Calculated properties

Compound	Symmetry	Case	Method	Remark	Result
HfZrO<sub>4</sub>	Pc, #7	Sr<sub>Hf</sub> defect, polar orthorhombic phase, Hf and Zr in alternate (001) planes, charge -1, spin 1/2, about C1 symmetry, nucleus: O with 1 Hf at 2.08 Å, 1 O at 2.08 Å, 1 Zr at 2.10 Å and 1 Sr at 2.34 Å, with the most spin	r2SCAN on HSE06 geometries	this charge is never the stable one	¹⁷O quadrupole coupling constant -9.05 MHz; local spin population from Voronoi analysis 0.560 electrons
monoclinic ZrO2	P21/c	Cl on O's site next to interstitial H, charge +1, spin 1/2, on the O site with 3 Zr at a mean 2.09 Å, about C1 symmetry, nucleus: O with 4 Zr at 2.14 to 2.27 Å, 2.2 Å from the atom with the most spin	r2SCAN on HSE06 geometries	this charge is never the stable one	¹⁷O quadrupole coupling constant -0.74 MHz; local spin population from Voronoi analysis 0.029 electrons
α-Al<sub>2</sub>O<sub>3</sub>	R-3c, #167	Au<sub>i</sub> defect, charge 0, spin 1/2, about C1 symmetry, nucleus: O with 3 Al at 1.80 to 1.90 Å and 1 Au at 2.19 Å, 2.19 Å from the atom with the most spin	r2SCAN on HSE06 geometries	this charge is never the stable one	¹⁷O quadrupole coupling constant -1.58 MHz; local spin population from Voronoi analysis 0.129 electrons
zircon-type HfSiO<sub>4</sub>	-	F<sub>O</sub>-V<sub>O</sub> complex, charge -2, spin 1/2, about Cs symmetry, nucleus: O with 1 Si at 1.62 Å and 2 Hf at 2.11 to 2.25 Å, 3.91 Å from the atom with the most spin, mean of 2 alike	DFT-HSE06	the sign means little, as η is near 1	¹⁷O quadrupole coupling constant 2.60 MHz; EFG asymmetry parameter η 1
monoclinic HfO<sub>2</sub>	P2<sub>1</sub>/c, #14	Sn<sub>Hf</sub>-Cu<sub>i</sub> complex, charge +2, spin 1/2, about C1 symmetry, nucleus: O with 1 Cu at 1.91 Å, 2 Hf at 2.15 to 2.21 Å and 1 Sn at 2.17 Å, 1.91 Å from the atom with the most spin	r2SCAN on HSE06 geometries	the sign means little, as η is near 1	¹⁷O quadrupole coupling constant -3.24 MHz
argutite (GeO<sub>2</sub>)	-	Al<sub>Ge</sub>-V<sub>O</sub> complex, charge 0, spin 1/2, about C2v symmetry, nucleus: O with 3 Ge at 1.88 to 1.90 Å, 1.9 Å from the atom with the most spin, mean of 4 alike	r2SCAN on HSE06 geometries	this charge is never the stable one	¹⁷O quadrupole coupling constant 7.85 MHz; local spin population from Voronoi analysis 0.038 electrons
beta-Ga<sub>2</sub>O<sub>3</sub>	-	Cd<sub>Ga</sub> defect, charge +1, spin 1, on the Ga site with 6 O at a mean 2.00 Å, about Cs symmetry, nucleus: O with 3 Ga at 1.89 to 2.13 Å and 1 Cd at 2.13 Å, 2.99 Å from the atom with the most spin	r2SCAN on HSE06 geometries	the sign means little, as η is near 1	¹⁷O quadrupole coupling constant 3.12 MHz
ZnO	-	Cu<sub>Zn</sub>-In<sub>Zn</sub> complex, charge +1, spin 1/2, about C1 symmetry, nucleus: O with 1 Cu at 1.91 Å and 3 Zn at 1.95 to 2.01 Å, 1.91 Å from the atom with the most spin	r2SCAN on HSE06 geometries	the sign means little, as η is near 1	¹⁷O quadrupole coupling constant -1.22 MHz
MgO	-	S<sub>O</sub> defect, charge +3, spin 1/2, about C1 symmetry, nucleus: O with 6 Mg at 2.08 to 2.17 Å, 3.35 Å from the atom with the most spin	DD-PBE0 on HSE06 geometries	this charge is never the stable one; the sign means little, as η is near 1	¹⁷O quadrupole coupling constant 0.84 MHz
tetragonal SrTiO<sub>3</sub>	I4/mcm, #140	Pt<sub>Ti</sub> defect, charge +1, spin 1/2, about C1 symmetry, nucleus: O with 1 Pt at 1.94 Å, 1 Ti at 2.04 Å and 3 Sr at 2.66 to 2.78 Å, 1.94 Å from the atom with the most spin	r2SCAN on HSE06 geometries	some of the distortion may be the host's own	¹⁷O quadrupole coupling constant -6.54 MHz; local spin population from Voronoi analysis 0.119 electrons
c-BN	-	C<sub>B</sub>-O<sub>N</sub> complex, charge -1, spin 1/2, about Cs symmetry, nucleus: O with 3 B at 1.46 to 1.52 Å, part of the defect, 2.1 Å from the atom with the most spin	r2SCAN on HSE06 geometries	-	¹⁷O quadrupole coupling constant 9.93 MHz; local spin population from Voronoi analysis 0.058 electrons
cubic Y2O3	Ia-3	F on O's site next to N on O's site, charge -1, spin 1/2, about C1 symmetry, nucleus: O with 4 Y at 2.21 to 2.30 Å, 4.56 Å from the atom with the most spin	DFT-HSE06	this charge is never the stable one; the sign means little, as η is near 1	¹⁷O quadrupole coupling constant 1.09 MHz; EFG asymmetry parameter η 0.97